First-principles data

With r2SCAN meta-GGA, we obtain for Co4Fe7Ni4Pd4Pt (I4mm) an average DOS within approximately ±0.4 eV of the Fermi level of 0.634 states/eV per atom, a spin polarisation in the vicinity of the Fermi level of -51.66 % and a maximum atom-resolved spin moment of 3.486 μB.
With DFT-LDA, we obtain for Ba2MgAl3Ge4 (P-4m2) an average DOS within approximately ±0.4 eV of the Fermi level of 0.307 states/eV per atom.
With N12, we obtain for Hf2IrMn (P4/mmm) an average DOS within approximately ±0.4 eV of the Fermi level of 0.439 states/eV per atom.
Calculations on ordered PtS0.5Se0.75Te0.75 (Cm) with N12 yield an average DOS within approximately ±0.4 eV of the Fermi level of 0.348 states/eV per atom.
With r²SCAN+SOC, we obtain for Si substituting for Mo in MoAs2 (C2/m) (1 in 12) an average DOS within approximately ±0.4 eV of the Fermi level of 0.386 states/eV per atom.
With HSE06 hybrid DFT, we obtain for a Zr substitutional on Ta in Nb2Ru5Ta (Pbam) (site fraction 1/4) an average DOS within approximately ±0.4 eV of the Fermi level of 0.349 states/eV per atom.
Calculations on Sc4BiTe3 (Cmmm) with r2SCAN meta-GGA yield an average DOS within approximately ±0.4 eV of the Fermi level of 0.702 states/eV per atom, a Voigt–Reuss–Hill shear modulus of 34.67 GPa, a VRH-averaged elastic modulus E of 88.43 GPa, a Poisson's ratio ν_H in the Hill approximation of 0.275, a longitudinal wave speed c_L in a polycrystal of 4.251 km/s and a transverse acoustic velocity v_T in polycrystalline form of 2.368 km/s.
With r2SCAN meta-GGA, we obtain for a S substitutional on B in B2Ir3Y (P6/mmm) (site fraction 1/12) an average DOS within approximately ±0.4 eV of the Fermi level of 0.306 states/eV per atom.
With r²SCAN+rVV10, we obtain for Nb2IrCo3 (P63/mmc) (remark: doubtful: a missing or small moment may come from starting with too little spin, or none) an average DOS within approximately ±0.4 eV of the Fermi level of 1.233 states/eV per atom.
With HISS, we obtain for neutral P on the Ni site in Nb4NiP (P4/mcc) (24-atom host supercell) an average DOS within approximately ±0.4 eV of the Fermi level of 0.539 states/eV per atom.
Calculations on a Cu substitutional on Ir (next to 1 Cr and 11 Ir) in CrIr8 (I4/mmm) (site fraction 1/24) with HSE06 hybrid DFT yield an average DOS within approximately ±0.4 eV of the Fermi level of 0.660 states/eV per atom.
With DFT (PBEsol), we obtain for an Al substitutional on Mg (next to 4 Ag and 4 Mg) in AgLaMg2 (F-43m) (site fraction 1/16) an average DOS within approximately ±0.4 eV of the Fermi level of 0.513 states/eV per atom.
Calculations on a neutral C interstitial in Hf2Zr2Al3 (Cmmm) (28-atom cell) with HSE06 hybrid DFT yield an average DOS within approximately ±0.4 eV of the Fermi level of 0.422 states/eV per atom.
With r²SCAN+SOC, we obtain for a neutral C vacancy (next to 3 Ti and 3 Zr) in Zr2WTi2C5 (R3m) (40-atom cell) an average DOS within approximately ±0.4 eV of the Fermi level of 0.289 states/eV per atom.
With r2SCAN meta-GGA, we obtain for O4TaTi (Cmm2) an average DOS within approximately ±0.4 eV of the Fermi level of 0.291 states/eV per atom, a spin polarisation in the vicinity of the Fermi level of 66.60 % and a maximum atom-resolved spin moment of 0.719 μB.
With r²SCAN-L, we obtain for Sr2MgGa7 (P-4m2) an average DOS within approximately ±0.4 eV of the Fermi level of 0.254 states/eV per atom.